* amorphous form of In2O3, In atom (bonded to 5 O at 2.04 to 2.23 Å), defect-free, quenched sample 5: LAK on r2SCAN geometries (remark: such values missed their lab check, which had only other elements; a learned potential made the glass) indium-115 quadrupolar coupling C_Q 229 MHz
* amorphous InGaZnO4 (cooled at 3 K/ps), O atom (bonded to 1 In, 1 Ga and 1 Zn at 1.85 to 2.10 Å), defect-free, quenched sample 6: r2SCAN with semicore states (remark: such values missed their lab check; a learned potential made the glass) C_Q (e²qQ/h) of ¹⁷O 5.11 MHz
* wurtzite GaN with Ca on 8.33% of the cation sites and Si on 8.33% of the cation sites, (0001) film at -2% biaxial strain, one quasi-random Ga40Ca4Si4N48 cell, uniform polarization reversal through the layered hexagonal structure: DFT-PBEsol (remark: not checked against measurements) ferroelectric switching barrier 595.8 meV per formula unit, energy of the polarization-reversed state with respect to the starting state, for a fixed dopant arrangement -0.2 meV per formula unit, spontaneous polarization P_s (half the switched charge along c) 140.2 μC/cm2
* α-cristobalite SiO2(101) surface with 4.9 single silanol groups per nm², band of the Si-O stretch of OH bonded to Si (mixed with the bend of OH bonded to Si; motion of the slab's own bonds; the higher in wavenumber of 2 such; 2 modes per cell) at the reacting site after the step O-H* + SiMe3(OMe) → O-SiMe2(OMe)* + CH4, 1.6 nm² cell: rev-vdW-DF2 (remark: the product may have lower forms) mean internuclear distance r of the bonds taking part in the stretch 1.630 angstrom
* clean W(100), one impact of a neutral 25 eV He atom, incident along the normal, on a line that passes 0.90 Å from W at the top and 1.31 Å from W 1.5 Å below the top, slab at 0 K, depths below the host's highest atom, negative above it: r2SCAN molecular dynamics (remark: one trajectory, not a mean) r(projectile–nearest atom) at t = 12.7 fs 1.37 angstrom, r(projectile–nearest atom) at t = 15.1 fs 1.42 angstrom, r(projectile–nearest atom) at t = 40.7 fs 1.06 angstrom, r(projectile–nearest atom) at t = 47.9 fs 1.50 angstrom, r(projectile–nearest atom) at t = 96.4 fs 1.62 angstrom, r(projectile–nearest atom) at t = 191.6 fs 1.73 angstrom
* initially bare diamond(100), with symmetric dimers (2×1), after adsorbing 11.9 Cl per nm², removal of one surface atom as CCl(g), 1.01 nm² cell: r2SCAN+rVV10 (remark: not checked against measurements; an upper bound; r2SCAN+rVV10's magnetism here may be an artefact) energy required for removal at the least strongly held site found, any ligands being taken from the surface 6.73 eV
* amorphous MgSiO3 network, reaction Mg-O + H2 → Mg-H + H-O of one molecule with one Mg-O bond, at one 2.01 Å bond picked for a low transition state, with the attacked Mg bonded to 4 O, and the leaving O to 1 Si and 3 Mg at angles of 88°, 91° and 122° to the bond: PBE0-D3(BJ) on r2SCAN+rVV10 geometries (remark: barely checked against measurements; a learned potential made the glass; other bonds change too; probably about 0.2 eV too low, to judge by coupled cluster on molecules; the search is unsure in glasses with a metal; a higher saddle may lie on the way) activation barrier ΔE‡ referenced to the molecule's most stable precursor state at the bond 0.75 eV
* Si3Ge (P-4m2) with Pb on 12.5% of the Ge sites (1.5×10²¹ cm⁻³), ordered alloy, periodic array of neutral dopants, at the undoped r2SCAN lattice, no spin-orbit coupling: LAK on r2SCAN geometries (remark: not checked against measurements) rms electron–impurity matrix element times supercell volume at momentum transfer 1.14 Å⁻¹, 0.20 eV from the band edge 50 eV Å³
* amorphous Ga-Zn oxide (Ga:Zn = 2:1), O atom (bonded to 2 Ga and 1 Zn; 2.34 Å from the defect) at interstitial H (charge -1; as a hydroxyl; nearest metals Ga at 2.4 Å, Ga at 2.6 Å, Ga at 2.9 Å, Zn at 3.0 Å and Ga at 3.1 Å): DFT-r2SCAN (remark: such values missed their lab check; a learned potential made the glass; metals trap two of the electrons) C_Q (e²qQ/h) of ¹⁷O 4.94 MHz, asymmetry parameter η of the electric field gradient tensor 0.33
* 4H-SiC [P6_3mc], Si-Mg pair (Si_C–Mg_Si), on the quasi-cubic site of C and the quasi-cubic site of Si, net spin 1 μB at charge +3 and 2 μB at charge +2: DFT-HSE06 (remark: it has rearranged away from the named sites; one charge is never the lowest (negative U); one vibration describes it poorly; such barriers missed their lab check, and real ones can be far lower) ΔE_b for e⁻ capture (Marcus), initial charge state +3 0.72 eV, nonradiative hole capture barrier in the Marcus approximation, charge state +2 before capture 0.18 eV
* InGaZnO4 in the R3m structure with 11.1% Sc occupancy of the Ga positions (dopant density 1.4×10²¹ cm⁻³), crystal with Ga and Zn in separate layers, periodic array of neutral dopants, at the undoped r2SCAN lattice, no spin-orbit coupling: DFT-r2SCAN (remark: not checked against measurements) rms electron–impurity matrix element times supercell volume at momentum transfer 0.73 Å⁻¹, 1.51 eV from the band edge 59 eV Å³
* monoclinic (P21/c) Hf0.5Zr0.5O2 with La on 6.25% of the cation sites and W on 3.12% of the cation sites, stress-free, one quasi-random Zr15Hf14La2WO64 cell: r2SCAN+rVV10 (remark: not checked against measurements) K_VRH 150 GPa, G_H 86 GPa
* clean Al(111) surface after addition of 14.5 Cl/nm², recoil ejection of Cl from the surface, kick along the outward normal to the Cl atom, which has 1 Cl-Al bond to the surface and is outermost, 0.83 nm² cell at 0 K: RPBE on r2SCAN geometries (remark: the same calculation in r2SCAN missed its lab check on differences between elements' cohesive energies) single-point removal energy of neutral Cl with no geometry optimization 4.63 eV
* clean C54-TiSi2(001), Cl atom (in Cl4W; bonded to W, and to Ti of the surface; one of 4 alike) of reacted WCl5 (split into Cl4W (on Si and Ti) and Cl (on Ti)), coverage 0.64 per nm²: PBEsol ΔSCF on r2SCAN+rVV10 geometries (remark: its lab check passed, but had no case like this; the thin slab distorts; the surface is metastable, as it has a lower form; other products may be lower) Cl 2p3/2 core-level binding energy relative to E_F (calibrated against one experimental peak) 198.97 eV
* amorphous In-Ga-Zn-O (In:Ga:Zn = 10:1:1), In atom (bonded to 6 O; 3.79 Å from the defect) at an O vacancy holding two H (charge 0; as two H on metals; the missing O was bonded to 3 In and 1 Ga; nearest metals Ga at 1.8 Å, In at 2.3 Å, In at 2.4 Å, In at 2.5 Å and In at 3.6 Å): HSE06 on r2SCAN geometries (remark: such values missed their lab check, which had only other elements; a learned potential made the glass; includes a lasting rearrangement of the glass) indium-115 quadrupolar coupling C_Q 245 MHz
* IrAl3 [P6_3/mmc], free-standing 0.63 nm diameter [0001] nanowire, 16 atoms per repeat, as Al12Ir4: RPBE on rescaled r2SCAN geometries (remark: not checked against measurements; partly reconstructed from the ideal cut) formation energy per atom relative to the parent bulk crystal at 0 K 0.884 eV per atom, excess energy normalized by the nominal surface area at 0 K 1.44 J/m2